DFT results

cubic K2HgZnF6 (Fm-3m, #225)
functional: r²SCAN
number of electrons in occupied 3p states per K atom: 6.0
occupied K 3p band center relative to the valence band maximum: -11.70 eV
number of electrons in occupied 5d states per Hg atom: 9.9
occupied Hg 5d band center relative to the valence band maximum: -4.40 eV
number of electrons in occupied 3d states per Zn atom: 9.9
occupied Zn 3d band center relative to the valence band maximum: -3.48 eV

orthorhombic VFe4Ga3 (Fmmm, #69)
functional: r²SCAN
V 3d partial density of states at the Fermi level per eV per V atom: 0.42
Fe 3d partial density of states at the Fermi level per eV per Fe atom: 0.54
Ga 4s partial density of states at the Fermi level per eV per Ga atom: 0.013
Ga 4p partial density of states at the Fermi level per eV per Ga atom: 0.11

Na6PdP2 (R-3m)
functional: r²SCAN
E_above_hull: 4 meV atom⁻¹
E_coh: 2.39 eV atom⁻¹
calculated density: 2.64 g/cm3

Sc2Pt2GaAl3 (Cm)
functional: r²SCAN
number of electrons in occupied 3d states per Sc atom: 1.8
E_F-referenced center of mass of the occupied Sc 3d partial DOS: -2.07 eV
number of electrons in occupied 5d states per Pt atom: 9.0
E_F-referenced center of mass of the occupied Pt 5d partial DOS: -4.19 eV
number of electrons in occupied 4s states per Ga atom: 1.1
E_F-referenced center of mass of the occupied Ga 4s partial DOS: -6.95 eV

orthorhombic LaSnS3 (Pnma, #62)
functional: r²SCAN
plasma energy ħω_p: 2.08 eV
root-mean-square Fermi velocity: 3.41 ×10⁵ m/s
ρλ: 41.9 ×10⁻¹⁶ Ω m²
ω_p,min: 1.58 eV
maximum plasma frequency: 2.33 eV
ρλ along the most favorable axis: 33.7 ×10⁻¹⁶ Ω m²

monoclinic Rb2Th(AsO4)2 (P2_1/c, #14)
functional: r2SCAN shifted to the HSE06 gap
static refractive index n(0): 1.74
ε_inf: 3.02
n at 589 nm: 1.76
static electronic birefringence: 0.029
birefringence value (Δn) at λ = 589 nm: 0.030
Abbe number V_d: 54

rhombohedral K2Pt3PuO12 (R-3m, #166)
functional: r²SCAN
V/N: 14.9 Å^3/atom

tetragonal Sr4GaSb4 (P4_2/nmc, #137)
functional: r2SCAN+rVV10
reflectance at 450 nm: 32 %
reflectance at 550 nm: 32 %
reflectance at 633 nm: 28 %
reflectance at 650 nm: 28 %